[r²SCAN with hybrid band edges] amorphous Al0.8Hf0.2O1.6 on a 1L-WS2 substrate (remark: a learned potential made the glass; this method failed its lab check): electron tunneling barrier = 1.955 eV, hole tunneling barrier = 3.032 eV
[r²SCAN with HSE06 band edges] NiAl–ZnO(0001) interface (remark: this method failed its lab check): φBn = -0.53 eV, φBp = 3.03 eV
[r²SCAN+rVV10 with HSE06 band edges] hexagonal Pm(0001)/tetragonal HfO2(101) interface (remark: this method failed a lab check: a barrier's change between two metals on one substrate; 4f levels left out): φBn = 0.34 eV, φBp = 5.96 eV
[r²SCAN+rVV10 with HSE06 band edges] hexagonal Ti2InN(0001)/orthorhombic Au2O3(010) interface (remark: this method failed a lab check: a barrier's change between two metals on one substrate): φBn = 1.09 eV, φBp = 1.41 eV